Calculated properties

Calculations on KGeON (Pca21) with r2SCAN yield a volume of 15.2 Å³/atom. Calculations on La2ZnGa3 (Fmmm) with r2SCAN yield a bulk modulus of 69 GPa. Calculations on orthorhombic TbMnGe (Pnma, No. 62) with r2SCAN yield a volume of 20.1 Å³/atom. With r2SCAN, we obtain for orthorhombic Sr₄FeIrO₈ (Cmmm, No. 65) a shear modulus of 57 GPa and a Young's modulus of 148 GPa.